Simulation summary

| compound | symmetry | case | expt. | method | remark | result |
|---|---|---|---|---|---|---|
| Na2CaOF2 | P4/mmm, no. 123 | Ag-for-Ca substitution, under +1% of biaxial strain in the (001) plane (on the ordered crystal's own axes), 1 in 4 | - | PBE+D3(BJ) | doubtful | net magnetic moment of the simulation cell (spin only) 0.999 μ_B |
| BiSb3SeTe5 | Cm, no. 8 | - | - | rSCAN | - | theoretical occupied-unoccupied gap 0.115 eV |
| Lu4Pt2CoNiSb4 | R3m | - | - | PW91 | - | density of states within about 0.4 eV of the Fermi energy 0.343 states/eV per atom |
| GeSiS3O | P1, no. 1 | - | - | PBE | - | electron band mass 1.04 mₑ |
| PdCoIr2Si8 | Cmmm, no. 65 | Pt-for-Ir substitution, 1 in 4 | - | AM05 | - | density of states within about 0.4 eV of the Fermi energy 0.230 states/eV per atom |
| In8AlGaP6As4 | P1, no. 1 | - | - | PBE | - | cell volume per atom 26.4 Å³ per atom |
| MgPbSeTe | R3m, no. 160 | neutral interstitial Cu atom, 28-atom cell, from the pure elements | - | LAK | doubtful: it includes the strain energy of another functional's geometry | E_form 1.61 eV |
| MgHgZn4O6 | Cm, no. 8 | - | - | AM05 | - | formation energy from the elements -1.40 eV per atom |
| MgCd2Se3 | P63mc | (10-10) surface, 7.5 Å film | - | HSE06@PBE | - | VBM depth below vacuum 6.41 eV |
| NdPt3 (111) surface | Pm-3m, no. 221 | 4.7 Å film | - | PBEsol | - | mean distance to the closest neighbouring atom 2.774 Å; separation of the film's two opposite outermost atomic planes 3.074 Å; closest atom–atom distance 2.716 Å |
| Ba2TiPbO6 | P4mm | - | - | PBE | - | C44 64.95 GPa; Poisson's ratio νH in the Hill approximation 0.243; longitudinal sound velocity vl (polycrystalline) 5.199 km s⁻¹; transverse elastic wave velocity in the polycrystal 3.027 km s⁻¹; Debye temperature from elastic wave velocities 406.1 K |
| Fe4SbAs3S4 | P1, no. 1 | - | - | PBE | doubtful: it includes the strain energy of another functional's geometry | ΔE_mix vs. P21/c FeSbS and P21/c FeAsS 18.26 meV atom⁻¹ |
| ferroelectric LiNbO3 (11-20) surface | R3c, no. 161 | 7.8 Å film | - | PBE | - | VBM depth below vacuum 7.17 eV |
| TiNb (110) surface | I41/amd, no. 141 | 4.6 Å film | - | MACE-MPA-0 (machine-learned potential) | - | surface formation energy 1.76 J m-2 |
| rhombohedral BiI3 | R-3, no. 148 | - | formation enthalpy = -150 kJ/mol (298 K) | PET-OMAD-S+D3(BJ) (machine-learned potential) | - | formation energy from the elements -0.83 eV per atom |
| α-Ti (0001) surface | P63/mmc, no. 194 | 4.6 Å film | Ti (P63/mmc): mean surface energy = 1.7 J/m² | CHGNet 0.3.0 (machine-learned potential) | - | surface formation energy 0.65 J m-2 |
| Ti2Mo2CN (100) surface | I-4m2, no. 119 | 6.3 Å film | - | vdW-DF-C09 | doubtful: it includes the strain energy of another functional's geometry | surface formation energy 2.54 J m-2 |
| EuZn3 (110) surface | Fm-3m, no. 225 | 7.0 Å film | - | PBEsol | doubtful | density of states within about 0.2 eV of the Fermi energy 1.092 states/eV per atom; degree of spin polarisation around EF 37.34 % |
| ZrSi2 (001) surface | Cmcm, no. 63 | 5.5 Å film | ZrSi2 (Cmcm): work function = 3.9 eV (approximate mid-value of reported values) | PBEsol | - | work function φ 4.31 eV |
| TaNbVC2N | Pm, no. 6 | - | - | PBE | doubtful: it includes the strain energy of another functional's geometry | ΔE_mix vs. P-6 TaNbVN3 and P-6 TaNbVC3 -4.210 meV atom⁻¹ |
| MoW2Sn6 | C222 | - | - | vdW-DF-cx | doubtful: it includes the strain energy of another functional's geometry | formation energy from the elements 0.41 eV per atom |
| NiAu (001) surface | C2/m, no. 12 | 8.6 Å film | - | PBEsol | - | magnetic moment per atom 0.23 μB per atom |
| RbAlHf2S4O2 | Cmmm, no. 65 | - | - | SevenNet-l3i5+D3(BJ) (machine-learned potential) | - | formation energy from the elements -1.86 eV per atom |
| PdSn (010) surface | Pnma, no. 62 | 5.9 Å film | - | PBE | - | density of states within about 0.4 eV of the Fermi energy 0.483 states/eV per atom |
| MgCdZn2S4 (010) surface | Cm, no. 8 | 3.9 Å film | - | PBEsol | - | electron affinity 3.37 eV |
| VPBr | P63mc, no. 186 | 2D form, 2 layers | - | PBE+D3(BJ) | - | cleaving energy 0.71 J m-2 |
| fluorite-type CoSi2 (111) surface | Fm-3m, no. 225 | 12.4 Å film | - | PBE | - | surface formation energy 1.46 J m-2 |
| InGaSSe | P-6m2, no. 187 | neutral Se vacancy, 32-atom cell, from the pure elements | - | MACE-MPA-0+D3(BJ) (machine-learned potential) | - | E_form 1.88 eV |
| Co6PdPtSi8 | R3, no. 146 | - | - | MACE-MPA-0 (machine-learned potential) | - | bulk modulus B0 225 GPa |
| Co | Fm-3m | (111) surface, 16.0 Å film | - | PBEsol | - | density of states within about 0.2 eV of the Fermi energy 1.024 states/eV per atom; degree of spin polarisation around EF -70.14 %; largest on-site spin moment 1.706 μ_B |
| Mg4CdS5 | I-4m2 | (100) surface, 8.1 Å film | - | PBEsol | - | VBM depth below vacuum 6.18 eV |
| Ge2SiN4 (010) surface | P21/m, no. 11 | 6.1 Å film | - | HSE06@PBE | - | VBM depth below vacuum 7.01 eV |